Computed values

## Ba2CoGe2O7 (space group P-421m), at 600 K
r2SCAN+U results
median heat-carrier MFP: 14 nm
median speed of heat-carrying phonons: 2.3 km s⁻¹
median lifetime of heat-carrying phonons: 6.4 ps